DFT results

According to HSE06 hybrid DFT, an In vacancy in ZB indium phosphide (charge -2, spin 1/2, about C3v symmetry, nucleus: P with 4 In at 2.56 to 2.58 Å, 4.08 Å from the atom with the most spin, mean of 3 alike) (remark: the isotropic part lacks core polarization) has an isotropic ³¹P hyperfine coupling a of 35.0 MHz and an axial ³¹P hyperfine coupling b (A∥ = a + 2b) of 14.7 MHz.
At the r2SCAN on HSE06 geometries level, a P vacancy in zinc-blende gallium phosphide [F-43m, #216] (charge 0, spin 1/2, about Cs symmetry, nucleus: P with 4 Ga at 2.35 to 2.38 Å, 4.57 Å from the atom with the most spin, mean of 2 alike) (remark: this charge is never the stable one; the isotropic part lacks core polarization) shows an isotropic ³¹P hyperfine coupling a of 102 MHz and an axial ³¹P hyperfine coupling b (A∥ = a + 2b) of 12.3 MHz.
At the HSE06 hybrid DFT level, P on Si's site in beta-Si3N4 [P63/m] (charge 0, spin 1/2, about C1 symmetry, nucleus: P with 4 N at 1.67 to 1.81 Å, part of the defect and with the most spin) (remark: this charge is never the stable one; the isotropic part lacks core polarization) shows an isotropic ³¹P hyperfine coupling a of 716 MHz and an axial ³¹P hyperfine coupling b (A∥ = a + 2b) of 123 MHz.
At the HSE06 hybrid DFT level, C incorporated on the Si sublattice adjacent to P incorporated on the Si sublattice in α-quartz silica [P3221, #154] (charge 0, spin 1/2, about C1 symmetry, nucleus: P with 4 O at 1.45 to 1.58 Å, part of the defect, 4.01 Å from the atom with the most spin) (remark: this charge is never the stable one; the isotropic part lacks core polarization) shows an isotropic ³¹P hyperfine coupling a of 1.17 MHz and an axial ³¹P hyperfine coupling b (A∥ = a + 2b) of 0.40 MHz.